DFT results

According to r2SCAN meta-GGA, ordered Mg0.5Cd0.5S (space group R-3m) has an electron eff. mass (ab plane) of 0.32 m₀ and an effective mass of electrons along the crystallographic c axis of 0.29 m₀.
At the r2SCAN meta-GGA level, PdZnP2O7 (space group Imma) shows an effective mass of electrons along the crystallographic c axis of 1.0 m₀ and an electron mass parallel to the a-axis of 2.7 m₀.
At the r2SCAN meta-GGA level, Ruddlesden–Popper TiSmNaO4 (space group P4/nmm) shows an electron eff. mass (ab plane) of 0.61 m₀.
At the r2SCAN meta-GGA level, AgZn2GaS4 (space group I-42m) shows an electron eff. mass (ab plane) of 0.20 m₀ and an effective mass of electrons along the crystallographic c axis of 0.20 m₀.
According to r2SCAN+rVV10, ordered Zr0.5Ti0.5S2 (space group P2/m) has a conduction-band effective mass 6° off the bc-plane normal of 0.55 m₀, an effective electron mass in the b direction of 0.61 m₀ and an electron effective mass at 6° from the c axis of 2.4 m₀.
At the r2SCAN+rVV10 level, C15H24N2O4 (space group P1) shows an electron m* at 8° relative to the a axis of 0.96 m₀ and an electron effective mass at 8° from the normal to the ac plane of 1.6 m₀.
At the r2SCAN+rVV10 level, GaGeBr3 (space group Cmcm) shows an electron mass parallel to the a-axis of 0.21 m₀, an effective electron mass in the b direction of 0.46 m₀ and an effective mass of electrons along the crystallographic c axis of 1.4 m₀.
According to r2SCAN+rVV10, C10H8CdCl4N2 (space group P21/c) has an electron effective mass at 11° from the c axis of 3.5 m₀ and a conduction-band effective mass 11° off the bc-plane normal of 3.6 m₀.